First-principles data

When KIn2Sn2 (I4/mmm) is calculated with DFT-r2SCAN, the spectral bandwidth of optical hyperbolicity is 0.22 eV, the CIELAB chroma is 2, the CIE 1976 lightness (L*) is 83, the colour coordinate a* is -2, the color coordinate b* is 0.00 and the minimum plasma energy over polarizations is 1.88 eV.
We ran r²SCAN+rVV10 on CaPtP (Pmc21) and found that its spectral bandwidth of optical hyperbolicity is 0.00 eV, its CIELAB chroma is 1, its CIE 1976 lightness (L*) is 73, its colour coordinate a* is 1, its color coordinate b* is 1 and its solar absorptance of a flat surface is 56 %.
When Ca2Zr2S5 (P-3m1) is calculated with DFT-r2SCAN, the spectral bandwidth of optical hyperbolicity is 0.67 eV, the CIELAB chroma is 25, the CIE 1976 lightness (L*) is 42, the colour coordinate a* is 9, the color coordinate b* is -24 and the minimum plasma energy over polarizations is 0.74 eV.
We ran DFT-r2SCAN on zincblende InSb and found that its spectral bandwidth of optical hyperbolicity is 0.00 eV, its CIELAB chroma is 5, its CIE 1976 lightness (L*) is 70, its colour coordinate a* is 2, its color coordinate b* is 5 and its solar absorptance of a flat surface is 59 %.
We ran r²SCAN+rVV10 on BiIn3Li (R3m, rhombohedral) and found that its spectral bandwidth of optical hyperbolicity is 0.19 eV, its CIELAB chroma is 8, its CIE 1976 lightness (L*) is 71, its colour coordinate a* is 5, its color coordinate b* is -7 and its minimum plasma energy over polarizations is 1.94 eV.
When Pt3Y4 (P4/mmm, tetragonal) is calculated with DFT-r2SCAN, the spectral bandwidth of optical hyperbolicity is 0.00 eV, the CIELAB chroma is 17, the CIE 1976 lightness (L*) is 78, the colour coordinate a* is 4, the color coordinate b* is 16 and the minimum plasma energy over polarizations is 4.13 eV.
We ran r²SCAN+rVV10 on Nb3S4 (P63/m) and found that its spectral bandwidth of optical hyperbolicity is 0.00 eV, its CIELAB chroma is 3, its CIE 1976 lightness (L*) is 71, its colour coordinate a* is -3, its color coordinate b* is 0.00 and its minimum plasma energy over polarizations is 0.89 eV.
When Ti2Bi2PoS4 (P-6m2, hexagonal) is calculated with r²SCAN+D4, the spectral bandwidth of optical hyperbolicity is 0.05 eV, the CIELAB chroma is 7, the CIE 1976 lightness (L*) is 77, the colour coordinate a* is 7, the color coordinate b* is -4 and the minimum plasma energy over polarizations is 1.24 eV.
When Zr3Ta2C5 (R-3m) is calculated with DFT-r2SCAN, the spectral bandwidth of optical hyperbolicity is 0.00 eV, the CIELAB chroma is 10, the CIE 1976 lightness (L*) is 62, the colour coordinate a* is -3, the color coordinate b* is -9 and the minimum plasma energy over polarizations is 5.11 eV.
We ran DFT-r2SCAN on Mo6CdS8 (R-3, rhombohedral) and found that its spectral bandwidth of optical hyperbolicity is 0.00 eV, its CIELAB chroma is 6, its CIE 1976 lightness (L*) is 71, its colour coordinate a* is 6, its color coordinate b* is -2 and its minimum plasma energy over polarizations is 1.67 eV.
We ran DFT-r2SCAN on BaGe3 (I4/mmm) and found that its spectral bandwidth of optical hyperbolicity is 0.27 eV, its CIELAB chroma is 4, its CIE 1976 lightness (L*) is 81, its colour coordinate a* is -1, its color coordinate b* is 4 and its minimum plasma energy over polarizations is 2.02 eV.
We ran DFT-r2SCAN on Li2Cd3 (P4/mbm) and found that its spectral bandwidth of optical hyperbolicity is 0.00 eV, its CIELAB chroma is 1, its CIE 1976 lightness (L*) is 93, its colour coordinate a* is 0.00, its color coordinate b* is 1 and its minimum plasma energy over polarizations is 5.75 eV.